DFT results

Compound & Space group & Case & Theory & Result \\
\hline
C$_8$H$_{15}$B$_9$O$_2$Ru & P2$_1$ & Mössbauer hyperfine parameters of 99Ru & r2SCAN+rVV10 & Ru isomer shift relative to Ru metal -0.11 mm/s; Mössbauer quadrupole coupling of ruthenium -0.68 mm/s; Ru-site V$_{zz}$ -8.75 ×10²¹ V/m²; ruthenium electric field gradient (EFG) asymmetry parameter 0.68 \\
Sr$_3$CoRuO$_6$ & C2/c & Mössbauer hyperfine parameters of 99Ru & r²SCAN & Ru isomer shift relative to Ru metal -0.22 mm/s; Mössbauer quadrupole coupling of ruthenium 0.82 mm/s; Ru-site V$_{zz}$ 10.6 ×10²¹ V/m²; ruthenium electric field gradient (EFG) asymmetry parameter 0.54 \\
RuRh6Pd & P4/mmm & 99Ru Mössbauer spectrum & r²SCAN & Ru isomer shift relative to Ru metal -0.06 mm/s; Mössbauer quadrupole coupling of ruthenium -0.06 mm/s; Ru-site V$_{zz}$ -0.76 ×10²¹ V/m²; ruthenium electric field gradient (EFG) asymmetry parameter 0.00 \\
AgRuF7 & P21/c & 99Ru Mössbauer spectrum & r²SCAN & Ru isomer shift relative to Ru metal 0.06 mm/s; Mössbauer quadrupole coupling of ruthenium -0.30 mm/s; Ru-site V$_{zz}$ -3.82 ×10²¹ V/m²; ruthenium electric field gradient (EFG) asymmetry parameter 0.24 \\
ScRuZn2 & I4/mmm & 99Ru Mössbauer spectrum & r²SCAN & Ru isomer shift relative to Ru metal -0.34 mm/s; Mössbauer quadrupole coupling of ruthenium -0.80 mm/s; Ru-site V$_{zz}$ -10.3 ×10²¹ V/m²; ruthenium electric field gradient (EFG) asymmetry parameter 0.00 \\
Ru2HfAl & P4/mmm & 99Ru Mössbauer spectrum & r²SCAN & Ru isomer shift relative to Ru metal -0.29 mm/s; Mössbauer quadrupole coupling of ruthenium -0.44 mm/s; Ru-site V$_{zz}$ -5.68 ×10²¹ V/m²; ruthenium electric field gradient (EFG) asymmetry parameter 0.02 \\
ZrNiRuIn & F$\bar{4}$3m & Mössbauer hyperfine parameters of 99Ru & r²SCAN & Ru isomer shift relative to Ru metal -0.31 mm/s; Mössbauer quadrupole coupling of ruthenium 0.00 mm/s \\
SrAgRu$_2$O$_8$ & C2/m & Mössbauer hyperfine parameters of 99Ru & r²SCAN & Ru isomer shift relative to Ru metal 0.53 mm/s; Mössbauer quadrupole coupling of ruthenium 0.13 mm/s; Ru-site V$_{zz}$ 1.67 ×10²¹ V/m²; ruthenium electric field gradient (EFG) asymmetry parameter 0.35 \\
Ba$_2$RuO$_5$ & P4/mmm & Mössbauer hyperfine parameters of 99Ru & r²SCAN & Ru isomer shift relative to Ru metal 0.30 mm/s; Mössbauer quadrupole coupling of ruthenium -0.09 mm/s; Ru-site V$_{zz}$ -1.16 ×10²¹ V/m²; ruthenium electric field gradient (EFG) asymmetry parameter 0.00 \\
NbRu$_2$Pt & P4/mmm & Mössbauer hyperfine parameters of 99Ru & r²SCAN & Ru isomer shift relative to Ru metal -0.10 mm/s; Mössbauer quadrupole coupling of ruthenium -0.11 mm/s; Ru-site V$_{zz}$ -1.36 ×10²¹ V/m²; ruthenium electric field gradient (EFG) asymmetry parameter 0.79 \\
Mn$_3$Co$_2$RuAs$_3$ & Amm2 & Mössbauer hyperfine parameters of 99Ru & r²SCAN & Ru isomer shift relative to Ru metal -0.54 mm/s; Mössbauer quadrupole coupling of ruthenium 0.09 mm/s; Ru-site V$_{zz}$ 1.17 ×10²¹ V/m²; ruthenium electric field gradient (EFG) asymmetry parameter 0.31 \\
ZrRuAl & Cmcm & 99Ru Mössbauer spectrum & r²SCAN & Ru isomer shift relative to Ru metal 0.00 mm/s; Mössbauer quadrupole coupling of ruthenium -0.25 mm/s; Ru-site V$_{zz}$ -3.17 ×10²¹ V/m²; ruthenium electric field gradient (EFG) asymmetry parameter 0.62 \\